Simulation summary

## tetragonal PaRh2B2C (I4/mmm)
r2SCAN meta-GGA results
cell volume per atom: 12.2 Å^3/atom

## monoclinic AlWO4 (C2/m), gap: HSE06, wavelength: 589, thickness: 500
HSE06 (with r2SCAN's spin-orbit coupling added) results
computed fundamental gap including spin–orbit effects: 2.33 eV
computed Eg^dir − Eg (with SOC): 0.04 eV

## orthorhombic HgSi2O4 (Imma)
r2SCAN meta-GGA results
heat of formation: -2.54 eV/atom

## monoclinic ThMn4As4 (P2/m)
r2SCAN meta-GGA results
total magnetic moment per atom: 0.00 Bohr magnetons per atom

## cubic WAl2 (Fm-3m)
HSE06 hybrid DFT results
computed band gap: 0.00 eV

## BeThN2 (I-42d)
r2SCAN meta-GGA results
electronic dielectric constant: 9.17

## LuZrTcBe (P4mm)
DFT (PBEsol) results
ω_log: 18.5 meV
λL (clean limit): 49 nm
superconducting coherence length in the clean limit: 332 nm
relative spread of the superconducting gap Δk across the Fermi surface: 40 %
twice the first moment of the Eliashberg function α²F(ω): 320 meV²

## YSeF (P63/mmc)
HSE06 hybrid DFT results
computed band gap: 2.71 eV

## rhombohedral Sb2SiS3F4 (R3)
r2SCAN+rVV10 results
cell volume per atom: 21.2 Å^3/atom

## orthorhombic rubidium dibromoiodate (Pnma)
r2SCAN+rVV10 results
heat of formation: -1.09 eV/atom

## hexagonal Zr5AgSn3 (P6_3/mcm)
r2SCAN meta-GGA results
heat of formation: -0.55 eV/atom

## Cs2BaP2 (P63/mmc), temperature: 300
Boltzmann equation in PET-MAD, on a structure that the potential relaxed and DFT didn't results
κC/(κP + κC) at 300 K (phonon BTE, ML potential): 7 %
MLIP-BTE ratio of four-phonon to total scattering for heat-conducting modes at T = 300 K: 12 %
κ-weighted median phonon MFP (MLIP, BTE, 300 K): 13.1 nm